Simulation summary

Crystal, Space group, Case, Functional, Remark, Result
gas-phase reaction Mo(MeCp)(CO)(NO) + Si(OH)(CH3)(OSiH3)2 → MoH(OSi(CH3)(OSiH3)2)(MeCp)(CO)(NO), -, second reactant: a molecular model of a silanol beside a methyl; surface modeled: a low-k organosilicate, PW6B95-D3(BJ)//ωB97X-D3(BJ), not checked against measurements, "activation enthalpy at 298 K (from separated reactants, singlet path) -41.3 kJ/mol"
amorphous In-Ga oxide (In:Ga = 1:1), -, "O atom (bonded to 3 In; 3.19 Å from the defect) at an O vacancy holding one H (charge +1; as H on metal; the missing O was bonded to 3 In and 1 Ga; nearest metals In at 2.0 Å, In at 2.1 Å, Ga at 2.4 Å, In at 2.6 Å and In at 3.8 Å)", r²SCAN, such values missed their lab check; a learned potential made the glass, quadrupole coupling C_Q of ¹⁷O 4.81 MHz; field-gradient asymmetry η 0.48
the aqueous cleavage of the Si-H bond of SiH2(NH2)-H (a cluster model of hydrogen-rich nitride or polysilazane) by HF, -, "3 further explicit waters, etchant at 1 mol/L, an alternative to the lowest path found, associative path", ωB97M-V/SMD//B3LYP-D4, this method missed its lab check, Gibbs energy barrier at 25 °C (largest rise from the reactants or any minimum reached first) 110.3 kJ/mol
polar orthorhombic (Pca21) HfO₂ with Gd on 6.25% of the cation sites and compensating vacancies on 1.56% of the O sites, -, "(111) film at 0% biaxial strain, one quasi-random Hf30Gd2O63 cell, lowest unconstrained path found for polarization reversal in 32 formula units", PBEsol, not checked against measurements, switching barrier 44.4 meV per formula unit
OH-terminated amorphous HfO₂ (6.7 OH nm⁻²), -, "band of the bend of OH bonded to two Hf (the highest in wavenumber of 4 such; one mode per cell) at the reacting site after the step O-H* + HfCl4 → O-HfCl3* + HCl, 1.2 nm² cell", r2SCAN+rVV10, "not checked against measurements; one small patch, and a learned potential made the glass; the product may have lower forms", "infrared intensity (per cell, field normal to the surface) 51 km/mol"
LaF₃(0001), -, "reaction La(CF3COO)3* → La vacancy + La(CF3COO)3(g) at a top La atom (originally bonded to 9 F), 1.33 nm² cell", ωB97M-V//r2SCAN+rVV10, not checked against measurements, desorption energy of the etch product 7.17 eV
the aqueous equilibrium [Y(HSO4)(H2O)8]²⁺ ⇌ [Y(SO4)(H2O)7]⁺ + H2O + H⁺, -, "ligand, in any protonation state: sulfate", PBE0-D3(BJ)/SMD//B3LYP-D4 with 12 explicit outer waters, the same calculation in ωB97M-V/SMD missed its lab check; the method's mean absolute error on like measurements is 2.2 log units, pKa at 25 °C -7.6
hydroxylated bixbyite In₂O₃(111) surface with 3.4 bridging OH groups per nm², -, "C atom (in C5HF6O2; bonded to 3 F and C; C-F 1.33 to 1.37 Å, C-C 1.54 Å) of reacted hexafluoroacetylacetone (enol) (split into C5HF6O2 (on In) and H (on O)), coverage 0.56 per nm²", r2SCAN on r2SCAN+rVV10 geometries, "other products may be lower; less sure, as electrons probably drifted into a level that the hole pulls down", "Bader charge of C (with the core hole, counting its charge) 0.88 e; adsorbate's gain of Bader electrons with the core hole (which overstates the charge transfer) 0.18"
Zn/Ta co-substituted anatase TiO₂ with 4 Zn and 8 Ta on the Ti sublattice per 12 f.u., -, "lowest arrangement found, stress-free, space group P-1, the ideal anatase cell's axes a ≤ b", LDA, the same calculation in r2SCAN+rVV10 missed its lab check, soft-mode frequency along a 235 cm-1; soft-mode frequency along b 176 cm-1; soft-mode frequency along c 163 cm-1; soft-mode share of the ionic permittivity along a 0.12; soft-mode share of the ionic permittivity along b 0.13; soft-mode share of the ionic permittivity along c 0.12
Pt(CH3)3Cp adsorbed on Si-terminated PtSi(011) (axes b < a < c) precovered with 3.8 N(CH3)2 per nm², -, 1.58 nm² cell, optB88-vdW//rev-vdW-DF2, the same calculation in rev-vdW-DF2 missed its lab check on clean surfaces; it binds differently on the clean surface, change in adsorption energy from the clean surface (positive if weaker) 0.19 eV
reaction Si2H6* → 2 SiH3* on Ir(111) precovered with 2.5 Me-amd per nm², -, "1.61 nm² cell, Me-amd: N,N'-dimethylacetamidinate", r2SCAN+rVV10//rev-vdW-DF2, "the same calculation in rev-vdW-DF2 missed its lab check on clean surfaces' barriers; it may split as it lands; the path may rise further; only an estimate, as no saddle converged", activation barrier from the adsorbed reactant 0.46 eV
m-zirconium dioxide, -, "technetium substituting for zirconium (TcZr), net spin 2 μB at charge -3 and 1 μB at charge -4, in a metastable form at charge -4", HSE06, one charge is never the lowest (negative U); the spin is unsure; one charge would lose its carrier to a band; the host also self-traps holes; such energies were too low in their lab check, vertical emission energy if radiative (hole capture at charge -4) 3.97 eV
reaction in water with H₂O and Hf(NH₂)₃(NHHf(NH₂)₃) as reactants and Hf(NH₂)₄ and Hf(OH)(NH₂)₃ as products, -, "undissociated molecules at 1 mol/L in pure water, no explicit solvent", ωB97M-V/C-PCM//B3LYP-D4, checked against only a few measurements, Gibbs energy of reaction at 25 °C -59.7 kJ/mol
CH₃N(CH)CH₃ adsorbed on Al/Cu-terminated θ-CuAl₂ (101) slab, -, -, rev-vdW-DF2, this method missed its lab check, "formation energy (against CH4(g), NH3(g) and H2(g)) 2.95 eV"
4H-SiC, P63mc, "Ti on Si's site next to interstitial C, 4H polytype, charge +2, on the Si site with 4 C at 1.88 to 1.89 Å and the C site with 4 Si at 1.89 Å", r²SCAN, such values missed their lab check, "initial-state C 1s binding-energy shift from the perfect crystal (one atom 1.1 Å from the defect's centre) 2.78 eV; initial-state C 1s binding-energy shift from the perfect crystal (one atom 1.9 Å from the defect's centre) 2.57 eV; initial-state C 1s binding-energy shift from the perfect crystal (mean over 2 atoms 2.1 Å from the defect's centre) 0.54 eV; initial-state C 1s binding-energy shift from the perfect crystal (one atom 2.5 Å from the defect's centre) 0.58 eV; initial-state C 1s binding-energy shift from the perfect crystal (mean over 2 atoms 3.3 Å from the defect's centre, the lower in value of 2 sorts there) 0.81 eV; initial-state C 1s binding-energy shift from the perfect crystal (one atom 3.3 Å from the defect's centre, the higher in value of 2 sorts there) 1.79 eV"
pristine β-Ga₂O₃(010), -, "Al atom (in AlCl2; bonded to 2 Cl, and to 2 O of the surface) of reacted AlCl3 (split into AlCl2 (on Ga and O) and Cl (on Ga)), coverage 0.73 per nm²", r2SCAN+rVV10, "the surface is metastable, as it has a lower form; other products may be lower", shortest bond length Al-Cl 2.07 Å; longest bond length Al-Cl 2.20 Å; shortest bond length Al-O (to the surface) 1.75 Å; longest bond length Al-O (to the surface) 1.80 Å; height above the adsorbate-free surface's top heavy atom 1.3 Å